DFT results

* amorphous Ta2O5 with 4.7 OH per nm², carrying the product of O-H* + Ru(EtCp)(dmpd) → O-Ru(EtCp)* + Hdmpd, reaction Ru(EtCp)* + H2 → RuH* + EtCpH, 1.27 nm² cell, gas at 10 Pa: transition-state theory on r2SCAN+rVV10 (remark: not checked against measurements; a bond of the adsorbed molecule is much longer than in the gas; from a constrained structure, not a true saddle; one patch of a glass that a learned potential made; the precursor's own reaction is doubtful; the slab has a lower form; with estimated vibrations) log10 of the prefactor of the reaction from the adsorbed state in s⁻¹ (250 °C) 13.0, log10 of the rate constant of the reaction from the adsorbed state in s⁻¹ (250 °C) 5.0
* clean TiN(100), reaction Mo(cht)(CO)3 → C10H7MoO3* + H* (by C-H scission, on the surface's metal atoms; Mo(cht)(CO)3 = tricarbonyl(cycloheptatriene)molybdenum) at a full inhibitor layer of pyridine (bound by pyridine → C5H4N* + ½ H2; 4.5 per nm²), 1.78 nm² periodic slab, gas held at 10 Pa: transition-state theory on r2SCAN+rVV10 (remark: not checked against measurements; a higher saddle may lie on the way; its electronic state is in doubt; with estimated vibrations) Arrhenius activation energy of the reaction from the adsorbed state (250 °C) 2.98 eV, log10 of the prefactor of the reaction from the adsorbed state in s⁻¹ (250 °C) 10.8, log10 of the rate constant of the reaction from the adsorbed state in s⁻¹ (250 °C) -17.9
* hydroxylated (0001) face of hexagonal wurtzite ZnO with OH in bridging positions at 5.6 groups per nm², reaction SiMe3(NMe2) → SiMe3* + NMe2* (SiMe3(NMe2) = (dimethylamino)trimethylsilane), 1.08 nm² periodic slab, gas held at 10 Pa: transition-state theory on optB88-vdW//r2SCAN+rVV10 (remark: r2SCAN+rVV10 missed its lab check on sticking probabilities; a lower path may exist; an unconfirmed saddle; includes a rearrangement of the surface; other bonds change too; the polar slab has an unscreened field; the product can fall back, so it assumes a further step that takes 1 s; the saddle may be that of another motion; with estimated vibrations) log10 of the net rate per site in s⁻¹, ignoring competing reactions (150 °C) -0.2, log10 of the net rate per site in s⁻¹, ignoring competing reactions (250 °C) -0.8
* pristine W(110), reaction C3H7O* + H2O → iPrOH + OH* at a full inhibitor layer of isopropanol (bound by iPrOH → C3H7O* + ½ H2; 4.0 per nm²), 1.48 nm² periodic slab, gas held at 10 Pa: transition-state theory on r2SCAN+rVV10 (remark: this method missed its lab check on layers' densities and losses; includes a rearrangement of the surface; the top comes before the co-reactant splits) Arrhenius activation energy of the reaction from the adsorbed state (250 °C) 0.23 eV, log10 of the prefactor of the reaction from the adsorbed state in s⁻¹ (250 °C) 12.0, log10 of the rate constant of the reaction from the adsorbed state in s⁻¹ (250 °C) 9.8
* bare cubic TaN(100), distorted, reaction Hf(NMe2)4 → Hf(NMe2)3* + NMe2* (Hf(NMe2)4 = tetrakis(dimethylamido)hafnium), 1.54 nm² periodic slab, gas held at 10 Pa: transition-state theory on optB88-vdW//r2SCAN+rVV10 (remark: r2SCAN+rVV10 missed its lab check on sticking probabilities; a structure isn't fully relaxed; includes a rearrangement of the surface; its electronic state is in doubt; the ideal slab's distortion is peculiar to this cell; the product can fall back, so it assumes a further step that takes 1 s; with estimated vibrations) log10 of the net rate per site in s⁻¹, ignoring competing reactions (150 °C) 0.1, log10 of the net rate per site in s⁻¹, ignoring competing reactions (250 °C) -0.3, log10 of the net rate per site in s⁻¹, ignoring competing reactions (350 °C) -0.6, log10 of the net rate per site in s⁻¹, ignoring competing reactions (450 °C) -0.8
* pristine Cu(111), reaction Ru(C6H6)(chd) → Ru(chd)* + C6H6* (Ru(C6H6)(chd) = (benzene)(1,3-cyclohexadiene)ruthenium), 0.88 nm² periodic slab, gas held at 10 Pa: transition-state theory on rev-vdW-DF2//r2SCAN+rVV10 (remark: this method missed its lab check on sticking probabilities; from a constrained structure, not a true saddle; with estimated vibrations) log10 of the rate constant of the reaction from the adsorbed state in s⁻¹ (250 °C) -3.5
* native oxide of Co metal (wurtzite CoO(0001) model, 5.7 bridging OH groups per nm²), reaction Ru(EtCp)2 → C14H17Ru* + H* (by C-H scission, and then H2O leaves to the gas; Ru(EtCp)2 = bis(ethylcyclopentadienyl)ruthenium) at a full inhibitor layer of (dimethylamino)trimethylsilane (bound by SiMe3(NMe2) + H* → SiC3H9* + C2H7N; 2.8 per nm²), less one molecule per cell,, 1.40 nm² surface unit cell: r2SCAN+rVV10 Bader charge of the reacting Co atom at the transition state 1.22 e, Bader charge of the reacting O atom at the transition state -1.23 e, Bader charge of the reacting C atom at the transition state -0.43 e, Bader charge of the reacting H atom at the transition state 0.47 e
* methylated amorphous SiO2 (a model of SiOCH), with 2.8 Si-CH3 and 1.4 OH per nm², reaction O-[C3H9Si]* + Co(iPr-amd)2 → O-Co(iPr-amd)* + [C3H9Si]iPr-amd (Co(iPr-amd)2 = bis(N,N'-diisopropylacetamidinato)cobalt) at a full inhibitor layer of (dimethylamino)trimethylsilane (bound by SiMe3(NMe2) + H* → SiC3H9* + C2H7N; 0.7 per nm²), 1.45 nm² cell, gas at 10 Pa: transition-state theory on ωB97M-V//r2SCAN+rVV10 (remark: not checked against measurements; one patch of a glass that a learned potential made; the slab may have a lower form; with estimated vibrations) log10 of the rate constant of the reaction from the adsorbed state in s⁻¹ (250 °C) -8.6
* a-HfO2 (6.7 OH/nm²), reaction C3H3N2* + H* → imidazole at a full inhibitor layer of imidazole (bound by imidazole + OH* → C3H3N2* + H2O; 3.3 per nm²), 1.19 nm² surface unit cell: r2SCAN+rVV10 (remark: this method missed its lab check on layers' densities and losses; one patch of a glass that a learned potential made; other bonds change too) reaction energy (to the adsorbed products) -0.19 eV, reaction energy (to the separated products) 1.85 eV, desorption energy of the gaseous product 2.04 eV
* amorphous RuO2 film on Ru(0001) bearing 3.8 OH/nm² (model of the native oxide on Ru), reaction Mo(NtBu)2(NMe2)2 → Mo(NtBu)2(NMe2)* + NMe2* (Mo(NtBu)2(NMe2)2 = bis(tert-butylimido)bis(dimethylamido)molybdenum), 1.57 nm² surface unit cell: r2SCAN+rVV10 (remark: this method missed its lab check on barriers; includes a change of the surface's moments; one patch of a glass that a learned potential made) activation barrier (from the adsorbed state) 1.79 eV
* hexagonal-phase La2O3(0001) hydroxylated to 10.0 OH groups/nm², reaction O-H* + Ru(EtCp)2 → O-Ru(EtCp)* + EtCpH (Ru(EtCp)2 = bis(ethylcyclopentadienyl)ruthenium) at a full inhibitor layer of aniline (bound by aniline + OH* → C6H6N* + H2O; 3.3 per nm²), 1.20 nm² surface unit cell: ωB97M-V//r2SCAN+rVV10 (remark: not checked against measurements; from a constrained structure, not a true saddle; the slab has a lower form; the surface has many forms, and lower ones may exist) transition-state energy (relative to the separated reactants) 5.45 eV, activation barrier (from the adsorbed state) 6.37 eV, shift of the transition-state energy by the inhibitor (inhibited less uninhibited surface, each at its best site) 3.64 eV
* pristine Ta(110), reaction Hf(NMe2)4 → C8H23HfN4* + H* (by C-H scission; Hf(NMe2)4 = tetrakis(dimethylamido)hafnium), 1.23 nm² surface unit cell: rev-vdW-DF2//r2SCAN+rVV10 (remark: r2SCAN+rVV10 missed its lab check on barriers) activation barrier (from the adsorbed state) 0.41 eV, transition-state energy (relative to the separated reactants) -2.45 eV
* amorphous TiO2 with 4.1 OH per nm², carrying the product of O-H* + Ru(cymene)(chd) → O-Ru(cymene)(chd·H)*, reaction Ru(cymene)(chd·H)* + H2 → Ru(chd·H)(H2)* + cymene (with the co-reactant's H-H bond parted), 1.46 nm² cell, gas at 10 Pa: transition-state theory on HSE06-D3(BJ)//r2SCAN+rVV10 (remark: not checked against measurements; a lower path may exist; an approximate top, which may be no true saddle; one patch of a glass that a learned potential made; with estimated vibrations) log10 of the rate constant of the reaction from the adsorbed state in s⁻¹ (250 °C) -5.1
* pristine Rh(111), reaction MoCl5 → MoCl4* + Cl* at a full inhibitor layer of butanethiol (bound by BuSH → C4H9S* + ½ H2; 7.0 per nm²), less one molecule per cell,, 0.99 nm² surface unit cell: rev-vdW-DF2//r2SCAN+rVV10 (remark: not checked against measurements; includes a rearrangement of the surface; its electronic state is in doubt; r2SCAN+rVV10's magnetism here may be an artefact; the inhibitors move aside, over an unknown barrier; the reference layer relaxed to a lower form) reaction energy (from the separated reactants to the adsorbed products) -1.03 eV
* hydrogen-terminated 4H-SiC(0001) surface with one H bonded to each topmost Si, tetrakis(tert-butoxo)hafnium adsorbed, 1.56 nm² surface unit cell: r2SCAN+rVV10 (remark: not checked against measurements; on the hexagonally stacked one of this polytype's two terraces) molecular adsorption energy (negative if bound) -0.68 eV
* pristine Ru(0001), reaction RuO4 → RuO3* + O* at a full inhibitor layer of diethyl sulfide (bound by Et2S → C2H5S* + C2H5*; 2.5 per nm²), less one molecule per cell,, 1.57 nm² surface unit cell: rev-vdW-DF2//r2SCAN+rVV10 (remark: not checked against measurements; from a constrained structure, not a true saddle; the inhibitors move aside, over an unknown barrier) transition-state energy (relative to the separated reactants) -4.19 eV, shift of the transition-state energy by the inhibitor (inhibited less uninhibited surface, each at its best site) 0.34 eV
* amorphous MoO3 with 4.1 OH per nm² (a model of molybdenum's native oxide), carrying the product of Ru(chd)(CO)3 → Ru(chd)(CO)2* + CO, reaction Ru(chd)(CO)2* + H2 → Ru(chd)(CO)(H2)* + CO, 1.46 nm² periodic slab, gas held at 10 Pa: transition-state theory on rev-vdW-DF2//r2SCAN+rVV10 (remark: not checked against measurements; an approximate top, which may be no true saddle; one patch of a glass that a learned potential made; the precursor's own reaction is doubtful; with estimated vibrations) log10 of the net rate per site in s⁻¹, ignoring competing reactions (150 °C) -16.0, log10 of the net rate per site in s⁻¹, ignoring competing reactions (250 °C) -12.5, log10 of the net rate per site in s⁻¹, ignoring competing reactions (350 °C) -10.1, log10 of the net rate per site in s⁻¹, ignoring competing reactions (450 °C) -8.3
* Cu2O(100) with 5.6 bridging OH per nm² (a model of copper's native oxide), carrying the product of O-H* + Ru(EtCp)(NC4H4) → O-Ru(EtCp)* + pyrrole, H2 adsorbed, 1.43 nm² cell: transition-state theory on rev-vdW-DF2//r2SCAN+rVV10 (remark: not checked against measurements; the precursor's own reaction is doubtful) log10 of the rate constant of molecular desorption in s⁻¹ (350 °C) 13.1, log10 of the rate constant of molecular desorption in s⁻¹ (450 °C) 13.1
* bare NiAl(110), reaction Hf(NMe2)4 → Hf(NMe2)3* + NMe2* (Hf(NMe2)4 = tetrakis(dimethylamido)hafnium) at a full inhibitor layer of butanethiol (bound by BuSH → C4H9S* + ½ H2; 6.5 per nm²), less one molecule per cell,, 0.92 nm² cell, gas at 10 Pa: transition-state theory on r2SCAN+rVV10 (remark: not checked against measurements; a lower path may exist; a product has no bond to the surface, and might desorb; a surface atom is drawn up, over an unknown barrier; an inhibitor lifts off the surface, over an unknown barrier; an unconfirmed saddle; includes a rearrangement of the surface; the inhibitors move aside, over an unknown barrier; the product can fall back, so it assumes a further step that takes 1 s; the reference layer relaxed to a lower form; with estimated vibrations) log10 of the net rate per site in s⁻¹, ignoring competing reactions (150 °C) -38.8, log10 of the net rate per site in s⁻¹, ignoring competing reactions (250 °C) -35.2, log10 of the net rate per site in s⁻¹, ignoring competing reactions (350 °C) -32.7
* amorphous Si3N4 with 4.3 × 10¹⁴ F/cm² and 4.3 × 10¹⁴ NH/cm², methoxo(methyl)bis(methylcyclopentadienyl)hafnium adsorbed, 1.16 nm² surface unit cell: rev-vdW-DF2//r2SCAN+rVV10 (remark: not checked against measurements; one patch of a glass that a learned potential made; the slab has a lower form) molecular adsorption energy (negative if bound) -0.91 eV
* Si0.5Ge0.5(100), with OH on each dimer's Si and H on its Ge, on alternate sides of the row, reaction MoO2Cl2 → MoOCl2(H)* + O* (in which the surface's Si-Ge bond parts, with what it took from the surface in brackets) at a full inhibitor layer of (dimethylamino)trimethylsilane (bound by SiMe3(NMe2) + H* → SiC3H9* + C2H7N; 3.3 per nm²), less one molecule per cell,, 1.22 nm² cell, gas at 10 Pa: transition-state theory on rev-vdW-DF2//r2SCAN+rVV10 (remark: not checked against measurements; a structure isn't fully relaxed; from a constrained structure, not a true saddle; one random arrangement of the alloy; other bonds change too; the product can fall back, so it assumes a further step that takes 1 s; with estimated vibrations) log10 of the net rate per site in s⁻¹, ignoring competing reactions (250 °C) -8.6, log10 of the net rate per site in s⁻¹, ignoring competing reactions (400 °C) -8.6, log10 of the net rate per site in s⁻¹, ignoring competing reactions (550 °C) -9.6
* pristine Mo(110), reaction AlCl3 → AlCl* + Cl* + Cl* at a full inhibitor layer of butanethiol (bound by BuSH → C4H9S* + ½ H2; 5.9 per nm²), 1.54 nm² periodic slab, gas held at 10 Pa: transition-state theory on rev-vdW-DF2//r2SCAN+rVV10 (remark: not checked against measurements; from a constrained structure, not a true saddle; the inhibitors move aside, over an unknown barrier; the product can fall back, so it assumes a further step that takes 1 s; the top may be a constrained point on the way into the layer; with estimated vibrations) log10 of the net rate per site in s⁻¹, ignoring competing reactions (150 °C) -23.3, log10 of the net rate per site in s⁻¹, ignoring competing reactions (250 °C) -18.7, log10 of the net rate per site in s⁻¹, ignoring competing reactions (350 °C) -16.2
* Si(100)-(2×1), with one H on each dimer atom, carrying the product of Mo(MeCp)(CO)2(NO) → Mo(MeCp)(CO)(NO)* + CO, H2 adsorbed, 1.18 nm² periodic slab, gas held at 10 Pa: transition-state theory on HSE06-D3(BJ)//r2SCAN+rVV10 (remark: not checked against measurements) log10 of the equilibrium fractional coverage by the intact molecule, ignoring reactions (250 °C) -6.8
* AlN(0001), with NH2 on three in four of the top Al atoms and NH3 on the rest, reaction N-H* + HfCp(NMe2)3 → N-Hf(C5H5)(NMe2)2* + HNMe2 (HfCp(NMe2)3 = (cyclopentadienyl)tris(dimethylamido)hafnium), 1.00 nm² cell: HSE06-D3(BJ)//r2SCAN+rVV10 (remark: not checked against measurements; the polar slab has an unscreened field) reaction energy (from the separated reactants to the separated products) -0.21 eV
* a-WO3 with 4.1 OH/nm² (W native oxide model), reaction Mo(cht)(CO)3 → C10H7MoO3* + H* (by C-H scission; Mo(cht)(CO)3 = tricarbonyl(cycloheptatriene)molybdenum), 1.46 nm² surface unit cell: rev-vdW-DF2//r2SCAN+rVV10 (remark: r2SCAN+rVV10 missed its lab check on barriers; a higher saddle may lie on the way; an unconfirmed saddle; one patch of a glass that a learned potential made) activation barrier (from the adsorbed state) 2.11 eV, transition-state energy (relative to the separated reactants) 1.31 eV
* a-Al2O3 (7.2 OH/nm²), reaction [C6H5N]H* + MoO2(acac)2 → [C6H5N]MoO2(acac)* + Hacac (MoO2(acac)2 = bis(acetylacetonato)dioxomolybdenum) at a full inhibitor layer of aniline (bound by aniline + OH* → C6H6N* + H2O; 4.5 per nm²), 1.11 nm² periodic slab, gas held at 10 Pa: transition-state theory on r2SCAN+rVV10 (remark: not checked against measurements; from a constrained structure, not a true saddle; one patch of a glass that a learned potential made; the slab has a lower form; with estimated vibrations) log10 of the reaction probability per collision (250 °C) -46.4
* bare NiSi(010), in the setting Pnma, whose b is the shortest axis, reaction [C4H9S]* + Ru(EtCp)2 → EtCp* + [C4H9S]Ru(EtCp) (Ru(EtCp)2 = bis(ethylcyclopentadienyl)ruthenium) at a full inhibitor layer of butanethiol (bound by BuSH → C4H9S* + H*; 4.4 per nm²), less one molecule per cell,, 1.13 nm² cell: rev-vdW-DF2//r2SCAN+rVV10 (remark: not checked against measurements; the reference layer relaxed to a lower form; the slab has a lower form) reaction energy (from the separated reactants to the separated products) 2.44 eV
* pristine Co(0001), reaction Hf(NMe2)4 → C8H23HfN4* + H* (by C-H scission; Hf(NMe2)4 = tetrakis(dimethylamido)hafnium) at a full inhibitor layer of butylphosphonic acid (bound by BuPO3H2 → PC4H10O3* + ½ H2; 5.4 per nm²), 1.47 nm² periodic slab, gas held at 10 Pa: transition-state theory on r2SCAN+rVV10 (remark: not checked against measurements; a surface atom is drawn up, over an unknown barrier; from a constrained structure, not a true saddle; the final products' energy is unknown; with estimated vibrations) log10 of the net rate per site in s⁻¹, ignoring competing reactions (150 °C) -72.2, log10 of the net rate per site in s⁻¹, ignoring competing reactions (250 °C) -59.4, log10 of the net rate per site in s⁻¹, ignoring competing reactions (350 °C) -50.7